{"formula": "La2Se2S", "sg": "Cmc21", "xc": "r2SCAN and r2SCAN+rVV10", "highest LO frequency of the IR-active modes [cm-1]": 310}
{"formula": "trigonal calcium magnesium bismuth phosphide (CaMg₂BiP)", "sg": "No. 156", "xc": "r2SCAN and r2SCAN+rVV10", "highest LO frequency of the IR-active modes [cm-1]": 333}
{"formula": "orthorhombic calcium gold tin selenide (CaAu₂SnSe₄)", "sg": "No. 23", "xc": "r2SCAN+rVV10", "remark": "without LO-TO splitting", "highest-frequency Γ mode without LO–TO splitting [cm-1]": 244}
{"formula": "spinel HgCr₂S₄", "xc": "r2SCAN", "Cr–S nearest-neighbor distance [Å]": 2.42, "Hg–S nearest-neighbor distance [Å]": 2.51}